Relaxed structures from a DFT study of As on Si's site at the 90° Shockley partial in Si (Fd-3m)

They can include metastable forms and reference structures, such as a clean host or a free molecule. Learned potentials proposed many of the starting structures, and made any amorphous part.

The defect in the dipole's cell (AsSi575, charge -1), relaxed in r2SCAN:
576
Lattice="18.8433 -18.9121 -0.0004 21.0148 18.9121 -0.0003 0 0 15.3992" pbc="T T T"
Si 16.459 -12.991 0.039
Si 23.085 -12.991 0.041
Si 18.674 -12.203 0.034
Si 25.257 -12.157 0.037
Si 11.929 -9.856 0.029
Si 7.475 -6.66 0.048
Si 9.705 -5.791 0.044
Si 30.719 5.785 0.041
Si 32.949 6.657 0.043
Si 26.255 9.052 0.002
Si 21.787 9.851 -0.001
Si 28.495 9.853 0.03
Si 15.173 12.17 0.028
Si 21.754 12.211 0.035
Si 17.345 13.006 0.038
Si 23.97 12.997 0.045
Si 21.01 -16.151 0.092
Si 16.559 -15.35 0.077
Si 9.695 -3.374 0.065
Si 31.792 -2.865 0.105
Si 5.068 -2.749 0.102
Si 35.363 2.759 0.088
Si 8.649 2.897 0.126
Si 30.731 3.369 0.057
Si 4.343 3.568 0.095
Si 17.242 15.357 0.087
Si 23.872 15.357 0.084
Si 19.421 16.164 0.09
Si 4.744 -0.392 0.248
Si 37.968 -0.388 0.157
Si 2.49 0.404 0.176
Si 35.72 0.407 0.208
Si 31.343 -0.583 0.465
Si 9.093 0.618 0.523
Si 11.358 0.628 1.431
Si 29.104 -0.562 1.529
Si 28.621 -2.842 1.744
Si 15.74 -0.396 1.699
Si 24.663 0.405 1.734
Si 26.426 -3.582 1.835
Si 13.148 -3.476 1.826
Si 19.901 -3.54 1.837
Si 15.448 -2.742 1.824
Si 22.136 -2.731 1.831
Si 22.404 -0.38 1.781
Si 18 0.395 1.766
Si 18.283 2.744 1.824
Si 24.97 2.75 1.838
Si 11.776 2.91 1.788
Si 20.519 3.55 1.839
Si 27.272 3.477 1.841
Si 13.99 3.597 1.808
Si 14.054 5.936 1.847
Si 15.294 -9.842 1.926
Si 21.948 -9.844 1.92
Si 28.521 -9.795 1.869
Si 17.525 -9.056 1.916
Si 24.143 -9.035 1.911
Si 30.747 -6.776 1.855
Si 17.559 -6.693 1.878
Si 24.162 -6.691 1.875
Si 13.084 -5.857 1.879
Si 19.791 -5.9 1.872
Si 26.368 -5.92 1.851
Si 20.63 5.909 1.874
Si 27.337 5.857 1.888
Si 16.26 6.704 1.87
Si 22.864 6.699 1.883
Si 9.687 6.8 1.864
Si 16.284 9.048 1.907
Si 22.898 9.062 1.919
Si 11.903 9.815 1.875
Si 25.131 9.845 1.931
Si 18.48 9.855 1.918
Si 17.698 -16.142 2.01
Si 19.895 -15.35 2.008
Si 13.094 -13.024 1.972
Si 19.789 -12.994 1.965
Si 15.319 -12.213 1.959
Si 21.986 -12.198 1.96
Si 10.813 -9.031 1.955
Si 10.826 -6.625 1.957
Si 32.927 -5.977 1.962
Si 6.319 -5.889 1.978
Si 32.862 -3.65 2.012
Si 6.245 -3.516 2.014
Si 8.466 -2.65 2.025
Si 34.992 -2.747 2.022
Si 31.964 2.653 2.012
Si 5.44 2.769 2.031
Si 34.182 3.517 2.002
Si 7.569 3.661 2.038
Si 7.509 5.993 1.968
Si 29.597 6.62 1.956
Si 29.609 9.026 1.956
Si 18.443 12.209 1.957
Si 25.107 12.216 1.965
Si 20.641 13.004 1.966
Si 20.536 15.36 2.007
Si 22.734 16.152 2.016
Si 1.422 -0.398 2.094
Si 34.652 -0.395 2.149
Si 39.032 0.412 2.082
Si 5.809 0.421 2.199
Si 32.379 0.319 2.323
Si 8.087 -0.311 2.382
Si 12.374 -0.304 3.426
Si 28.009 0.314 3.491
Si 14.666 0.406 3.599
As 29.65 -3.735 3.744
Si 25.417 -2.724 3.747
Si 12.025 -2.647 3.743
Si 19.074 -0.399 3.699
Si 25.728 -0.379 3.65
Si 21.325 0.41 3.708
Si 14.997 2.75 3.725
Si 10.775 3.759 3.738
Si 18.638 -9.844 3.846
Si 25.227 -9.82 3.841
Si 14.167 -9.053 3.847
Si 20.852 -9.049 3.84
Si 27.428 -9.048 3.799
Si 14.196 -6.671 3.808
Si 20.883 -6.69 3.802
Si 27.409 -6.723 3.786
Si 29.644 -6.097 3.788
Si 16.45 -5.904 3.797
Si 23.096 -5.883 3.796
Si 16.551 -3.541 3.755
Si 23.199 -3.527 3.761
Si 18.812 -2.751 3.758
Si 28.388 2.655 3.763
Si 21.605 2.76 3.762
Si 17.219 3.539 3.752
Si 23.867 3.546 3.767
Si 17.325 5.896 3.79
Si 23.969 5.909 3.805
Si 10.781 6.064 3.777
Si 13 6.741 3.777
Si 19.539 6.699 3.802
Si 26.225 6.672 3.816
Si 13.006 9.063 3.797
Si 19.572 9.058 3.839
Si 15.203 9.835 3.837
Si 21.787 9.85 3.849
Si 21.01 -16.151 3.942
Si 16.557 -15.351 3.927
Si 16.458 -12.992 3.889
Si 23.086 -12.99 3.891
Si 18.672 -12.204 3.884
Si 25.259 -12.155 3.887
Si 11.928 -9.857 3.878
Si 7.475 -6.66 3.898
Si 9.705 -5.791 3.894
Si 9.696 -3.374 3.915
Si 35.361 2.758 3.939
Si 30.726 3.366 3.904
Si 4.343 3.569 3.945
Si 30.716 5.783 3.89
Si 32.948 6.654 3.892
Si 26.255 9.053 3.852
Si 28.495 9.852 3.88
Si 15.174 12.169 3.882
Si 21.754 12.211 3.886
Si 17.347 13.005 3.888
Si 23.97 12.997 3.895
Si 17.245 15.357 3.934
Si 23.872 15.357 3.934
Si 19.423 16.165 3.938
Si 31.829 -2.839 3.956
Si 5.068 -2.749 3.952
Si 37.961 -0.388 4.01
Si 2.489 0.404 4.028
Si 8.649 2.897 3.976
Si 4.743 -0.392 4.099
Si 35.709 0.405 4.062
Si 31.31 -0.571 4.287
Si 9.094 0.618 4.373
Si 11.359 0.628 5.281
Si 29.069 -0.566 5.351
Si 15.74 -0.396 5.55
Si 22.393 -0.38 5.634
Si 18 0.395 5.617
Si 24.647 0.408 5.589
Si 11.777 2.91 5.638
Si 28.521 -9.796 5.723
Si 30.748 -6.782 5.736
Si 17.558 -6.694 5.728
Si 24.16 -6.692 5.725
Si 13.083 -5.857 5.728
Si 19.79 -5.901 5.723
Si 26.367 -5.922 5.715
Si 26.429 -3.585 5.669
Si 13.148 -3.476 5.676
Si 19.898 -3.541 5.688
Si 28.63 -2.844 5.69
Si 15.448 -2.742 5.674
Si 22.132 -2.731 5.683
Si 18.283 2.744 5.674
Si 24.966 2.751 5.689
Si 20.519 3.55 5.689
Si 27.268 3.478 5.692
Si 13.991 3.597 5.658
Si 14.054 5.936 5.698
Si 20.63 5.909 5.724
Si 27.335 5.857 5.738
Si 16.26 6.703 5.72
Si 22.863 6.699 5.734
Si 9.687 6.799 5.714
Si 11.904 9.81 5.718
Si 13.09 -13.026 5.822
Si 19.788 -12.994 5.815
Si 15.317 -12.215 5.808
Si 21.985 -12.199 5.81
Si 15.293 -9.844 5.776
Si 21.947 -9.844 5.769
Si 17.524 -9.058 5.766
Si 10.813 -9.031 5.805
Si 24.142 -9.036 5.762
Si 10.826 -6.626 5.807
Si 32.926 -5.975 5.811
Si 6.319 -5.889 5.828
Si 7.509 5.993 5.819
Si 29.596 6.619 5.805
Si 16.284 9.047 5.758
Si 29.609 9.025 5.805
Si 22.898 9.062 5.77
Si 25.131 9.845 5.781
Si 18.479 9.855 5.768
Si 18.442 12.209 5.808
Si 25.107 12.216 5.814
Si 20.641 13.004 5.815
Si 17.697 -16.142 5.86
Si 19.894 -15.35 5.859
Si 32.854 -3.647 5.885
Si 6.246 -3.516 5.864
Si 8.466 -2.651 5.875
Si 34.987 -2.748 5.861
Si 1.419 -0.398 5.945
Si 39.027 0.41 5.934
Si 31.956 2.647 5.859
Si 5.441 2.769 5.881
Si 34.177 3.514 5.851
Si 7.569 3.66 5.888
Si 20.535 15.36 5.856
Si 22.733 16.152 5.866
Si 34.629 -0.399 6.001
Si 5.81 0.421 6.049
Si 8.088 -0.311 6.232
Si 32.342 0.304 6.171
Si 12.374 -0.304 7.277
Si 28.004 0.308 7.33
Si 14.666 0.406 7.45
Si 25.722 -0.383 7.495
Si 27.423 -6.73 7.64
Si 29.639 -6.047 7.64
Si 16.45 -5.904 7.648
Si 23.097 -5.884 7.647
Si 29.663 -3.743 7.605
Si 16.55 -3.541 7.606
Si 23.205 -3.528 7.607
Si 18.811 -2.751 7.609
Si 25.427 -2.73 7.595
Si 12.025 -2.647 7.593
Si 19.072 -0.399 7.552
Si 21.321 0.41 7.563
Si 28.388 2.649 7.608
Si 14.997 2.75 7.575
Si 21.604 2.76 7.613
Si 17.219 3.539 7.602
Si 23.865 3.547 7.618
Si 10.775 3.759 7.588
Si 17.325 5.895 7.641
Si 10.781 6.064 7.628
Si 12.999 6.743 7.626
Si 13.004 9.065 7.648
Si 16.456 -12.992 7.739
Si 23.085 -12.992 7.741
Si 18.671 -12.204 7.733
Si 25.256 -12.158 7.737
Si 11.927 -9.857 7.728
Si 18.638 -9.844 7.696
Si 25.225 -9.824 7.692
Si 14.166 -9.053 7.697
Si 20.852 -9.049 7.69
Si 27.422 -9.049 7.65
Si 7.475 -6.66 7.747
Si 14.196 -6.672 7.658
Si 20.883 -6.69 7.652
Si 9.705 -5.791 7.744
Si 30.716 5.782 7.74
Si 23.969 5.909 7.655
Si 19.539 6.699 7.653
Si 26.224 6.673 7.667
Si 32.947 6.654 7.742
Si 19.572 9.058 7.689
Si 26.254 9.053 7.702
Si 15.201 9.837 7.686
Si 21.787 9.85 7.699
Si 28.495 9.852 7.73
Si 15.171 12.171 7.735
Si 21.754 12.21 7.735
Si 17.344 13.006 7.737
Si 23.97 12.997 7.744
Si 21.01 -16.152 7.792
Si 16.555 -15.352 7.777
Si 9.696 -3.374 7.765
Si 31.783 -2.864 7.817
Si 5.068 -2.75 7.801
Si 35.358 2.756 7.788
Si 8.649 2.897 7.826
Si 30.725 3.364 7.754
Si 4.342 3.567 7.795
Si 17.238 15.357 7.782
Si 23.872 15.357 7.784
Si 19.417 16.164 7.785
Si 4.744 -0.393 7.948
Si 37.952 -0.389 7.861
Si 2.49 0.403 7.876
Si 35.694 0.401 7.913
Si 31.31 -0.584 8.163
Si 9.094 0.618 8.222
Si 11.359 0.628 9.131
Si 29.061 -0.59 9.181
Si 15.739 -0.395 9.401
Si 24.653 0.406 9.439
Si 26.438 -3.58 9.524
Si 13.148 -3.476 9.526
Si 19.902 -3.541 9.536
Si 28.647 -2.876 9.499
Si 15.448 -2.742 9.525
Si 22.138 -2.732 9.531
Si 22.397 -0.381 9.484
Si 17.999 0.395 9.469
Si 18.282 2.744 9.525
Si 24.967 2.75 9.538
Si 11.777 2.91 9.488
Si 20.518 3.55 9.54
Si 27.27 3.475 9.54
Si 13.99 3.598 9.508
Si 14.053 5.938 9.547
Si 15.293 -9.843 9.626
Si 21.947 -9.845 9.619
Si 28.522 -9.796 9.572
Si 17.525 -9.057 9.616
Si 24.142 -9.036 9.612
Si 30.741 -6.782 9.572
Si 17.559 -6.694 9.577
Si 24.164 -6.692 9.575
Si 13.083 -5.857 9.578
Si 19.791 -5.9 9.573
Si 26.368 -5.918 9.559
Si 20.629 5.909 9.575
Si 27.336 5.856 9.587
Si 16.259 6.705 9.569
Si 22.863 6.699 9.584
Si 9.687 6.8 9.564
Si 16.282 9.048 9.607
Si 22.898 9.062 9.62
Si 11.904 9.814 9.571
Si 25.131 9.844 9.631
Si 18.478 9.856 9.617
Si 17.697 -16.143 9.709
Si 19.894 -15.351 9.708
Si 13.091 -13.024 9.672
Si 19.788 -12.995 9.664
Si 15.318 -12.214 9.659
Si 21.985 -12.199 9.66
Si 10.813 -9.031 9.655
Si 10.826 -6.625 9.657
Si 32.919 -5.972 9.661
Si 6.319 -5.889 9.678
Si 32.861 -3.642 9.726
Si 6.245 -3.517 9.714
Si 34.992 -2.751 9.719
Si 8.466 -2.651 9.725
Si 31.958 2.651 9.713
Si 5.441 2.768 9.73
Si 34.178 3.516 9.703
Si 7.569 3.66 9.738
Si 7.509 5.992 9.668
Si 29.596 6.619 9.655
Si 29.609 9.025 9.655
Si 18.442 12.21 9.657
Si 25.107 12.216 9.664
Si 20.64 13.004 9.664
Si 20.533 15.36 9.704
Si 22.732 16.152 9.714
Si 1.419 -0.399 9.792
Si 39.028 0.41 9.78
Si 34.628 -0.403 9.861
Si 5.811 0.421 9.898
Si 32.342 0.311 10.034
Si 8.089 -0.311 10.081
Si 12.373 -0.304 11.127
Si 28.035 0.308 11.177
Si 25.744 -0.386 11.338
Si 14.664 0.407 11.3
Si 29.656 -3.734 11.445
Si 25.426 -2.732 11.442
Si 12.024 -2.647 11.442
Si 19.075 -0.399 11.402
Si 21.326 0.409 11.413
Si 14.996 2.751 11.425
Si 10.774 3.759 11.438
Si 18.639 -9.843 11.546
Si 25.227 -9.823 11.54
Si 14.167 -9.052 11.547
Si 20.853 -9.048 11.539
Si 27.423 -9.045 11.498
Si 14.197 -6.671 11.508
Si 20.885 -6.69 11.502
Si 27.427 -6.725 11.484
Si 29.643 -6.039 11.482
Si 16.451 -5.904 11.497
Si 23.098 -5.883 11.495
Si 16.553 -3.54 11.456
Si 23.206 -3.527 11.46
Si 18.815 -2.751 11.458
Si 28.394 2.651 11.458
Si 21.606 2.76 11.462
Si 17.218 3.54 11.452
Si 23.868 3.545 11.468
Si 17.324 5.896 11.49
Si 23.97 5.908 11.505
Si 10.781 6.064 11.477
Si 12.999 6.743 11.477
Si 19.538 6.7 11.502
Si 26.226 6.67 11.517
Si 13.004 9.064 11.497
Si 19.571 9.058 11.538
Si 15.201 9.838 11.536
Si 21.786 9.851 11.548
Si 21.01 -16.152 11.641
Si 16.557 -15.351 11.627
Si 16.458 -12.991 11.589
Si 23.085 -12.992 11.591
Si 18.672 -12.203 11.583
Si 25.257 -12.157 11.586
Si 11.928 -9.856 11.578
Si 7.475 -6.66 11.597
Si 9.705 -5.791 11.593
Si 9.696 -3.374 11.614
Si 35.361 2.758 11.638
Si 30.729 3.37 11.607
Si 4.343 3.568 11.644
Si 30.717 5.786 11.591
Si 32.948 6.657 11.593
Si 26.255 9.051 11.552
Si 28.495 9.852 11.58
Si 15.171 12.172 11.58
Si 21.754 12.211 11.585
Si 17.344 13.005 11.587
Si 23.97 12.997 11.594
Si 17.246 15.357 11.635
Si 23.87 15.357 11.633
Si 19.423 16.164 11.637
Si 31.785 -2.872 11.663
Si 5.067 -2.75 11.651
Si 37.96 -0.389 11.708
Si 2.491 0.403 11.724
Si 8.649 2.897 11.675
Si 4.744 -0.393 11.797
Si 35.708 0.405 11.761
Si 31.333 -0.591 12.032
Si 9.093 0.618 12.073
Si 29.083 -0.588 13.041
Si 11.358 0.628 12.981
Si 15.739 -0.395 13.25
Si 28.652 -2.874 13.345
Si 22.409 -0.382 13.332
Si 17.999 0.395 13.318
Si 24.671 0.403 13.286
Si 11.776 2.91 13.337
Si 28.522 -9.795 13.419
Si 30.741 -6.779 13.415
Si 17.56 -6.693 13.427
Si 24.166 -6.69 13.424
Si 13.084 -5.857 13.428
Si 19.792 -5.9 13.422
Si 26.37 -5.915 13.403
Si 26.442 -3.576 13.372
Si 13.148 -3.476 13.375
Si 19.904 -3.54 13.388
Si 15.448 -2.742 13.373
Si 22.14 -2.732 13.382
Si 18.283 2.745 13.374
Si 24.972 2.749 13.388
Si 20.519 3.55 13.389
Si 27.275 3.474 13.392
Si 13.989 3.599 13.359
Si 14.053 5.938 13.398
Si 20.63 5.909 13.423
Si 27.339 5.855 13.438
Si 16.259 6.705 13.419
Si 22.863 6.699 13.433
Si 9.687 6.801 13.414
Si 11.904 9.816 13.42
Si 13.094 -13.022 13.522
Si 19.789 -12.994 13.514
Si 15.32 -12.213 13.508
Si 21.986 -12.198 13.509
Si 15.294 -9.842 13.476
Si 21.948 -9.843 13.469
Si 17.526 -9.056 13.466
Si 10.814 -9.031 13.505
Si 24.143 -9.034 13.46
Si 10.826 -6.625 13.507
Si 32.92 -5.973 13.51
Si 6.319 -5.889 13.527
Si 7.509 5.993 13.518
Si 29.598 6.621 13.506
Si 16.282 9.049 13.456
Si 29.609 9.026 13.505
Si 22.898 9.062 13.469
Si 25.131 9.844 13.48
Si 18.478 9.856 13.468
Si 18.442 12.21 13.507
Si 25.106 12.216 13.514
Si 20.64 13.004 13.515
Si 17.699 -16.142 13.559
Si 19.895 -15.35 13.557
Si 32.865 -3.645 13.572
Si 6.245 -3.516 13.563
Si 34.995 -2.75 13.568
Si 8.466 -2.651 13.574
Si 1.423 -0.398 13.641
Si 39.034 0.412 13.628
Si 31.964 2.653 13.563
Si 5.44 2.769 13.58
Si 34.182 3.519 13.552
Si 7.568 3.66 13.587
Si 20.535 15.359 13.557
Si 22.733 16.152 13.566
Si 34.647 -0.4 13.707
Si 5.809 0.421 13.747
Si 8.087 -0.311 13.931
Si 32.371 0.319 13.887
Si 12.373 -0.304 14.976
Si 28.052 0.302 15.041
Si 14.665 0.406 15.149
Si 19.076 -0.398 15.249
Si 25.754 -0.384 15.194
Si 27.423 -9.046 15.346
Si 27.425 -6.725 15.33
Si 29.641 -6.041 15.327
Si 16.451 -5.903 15.347
Si 23.1 -5.882 15.344
Si 29.669 -3.736 15.285
Si 16.551 -3.54 15.305
Si 23.209 -3.526 15.312
Si 18.812 -2.75 15.307
Si 25.432 -2.728 15.29
Si 12.024 -2.647 15.292
Si 21.329 0.409 15.258
Si 28.397 2.65 15.313
Si 14.996 2.75 15.275
Si 21.606 2.76 15.311
Si 17.218 3.539 15.301
Si 23.869 3.546 15.316
Si 10.774 3.759 15.288
Si 17.324 5.896 15.34
Si 10.781 6.065 15.327
Si 12.998 6.746 15.328
Si 13.003 9.068 15.347
Si 18.639 -9.843 15.396
Si 25.226 -9.823 15.39
Si 14.167 -9.052 15.396
Si 20.854 -9.048 15.389
Si 14.197 -6.671 15.357
Si 20.886 -6.689 15.352
Si 23.97 5.909 15.354
Si 19.539 6.699 15.352
Si 26.226 6.671 15.366
Si 19.572 9.058 15.388
Si 15.202 9.837 15.386
